First-principles data

* clean Ru(0001) surface, C atom (bonded to 2 H and C, and to 3 Ru of the surface) of intact adsorbed (2,4-dimethylpentadienyl)(ethylcyclopentadienyl)ruthenium, adsorbed at a surface density of 0.99 × 10¹⁴ per cm²: PBEsol ΔSCF on r2SCAN+rVV10 geometries (remark: its lab check passed, but had no case like this; partly dissociated, with a bond stretched by over 18%) core-level C 1s binding energy (from the Fermi level, calibrated to one measured line) 284.92 eV